compound & system & functional & remark & desorption energy of the volatile etch product [eV] \\
\hline
six-coordinate site of α-AlF3(01-12) & reaction Al(NH2)3* → Al vacancy + Al(NH2)3(g) at a top Al atom (originally bonded to 6 F), surface unit cell of 1.92 nm² & rev-vdW-DF2//r2SCAN+rVV10 & not checked against measurements & 6.07 \\
GaF3(01-12) surface at its five-coordinated site & reaction Ga(CO)* + 3 F* → Ga vacancy + GaF3(CO)(g) at a top Ga atom (originally bonded to 5 F), surface unit cell of 2.01 nm² & RPBE//r2SCAN+rVV10 & not checked against measurements & 2.28 \\
fluorinated α-Al2O3(0001), with 10.2 F per nm² & reaction Al(acnac)* + 2 F* → Al vacancy + AlF2(acnac)(g) (acnac = 4-iminopent-2-en-2-olate) at a top Al atom (originally bonded to 3 F and 3 O), in a rebuilt form of the surface, 1.37 nm² cell & r2SCAN+rVV10 & not checked against measurements; the surface has many rebuilt forms, and lower ones may exist & 5.59 \\
β-ZrF4(100) bearing one additional ZrF4 unit & reaction Zr(CF3COO)4* → Zr(CF3COO)4(g) at the added Zr atom (originally bonded to 6 F), surface unit cell of 1.54 nm² & r2SCAN+rVV10 & not checked against measurements; a state may be metastable & 3.66 \\